First-principles data

formula, system, functional, remark, C_Q (e²qQ/h) of ¹¹⁵In [MHz]
amorphous InGaZnO4 of low density (4.75 g/cm³), "In atom (bonded to 5 O; 3.90 Å from the defect) at interstitial H (charge -1; as H on metal; nearest metals Ga at 1.7 Å, In at 2.0 Å, In at 2.4 Å, In at 3.2 Å and Ga at 3.4 Å)", HSE06 on r2SCAN geometries, "such values missed their lab check, which had only other elements; a learned potential made the glass; usually not the lowest form at this charge", -191